Q: What does CCSD(T)//ωB97X-D3(BJ) give for gaseous TaF2(OH) (name: difluoro(hydroxo)tantalum) (remark: not checked against measurements)?
A: The vertical ionization energy is 7.64 eV, the adiabatic ionization energy is 7.57 eV, the adiabatic electron affinity is 0.54 eV and the anion vertical detachment energy is 1.15 eV.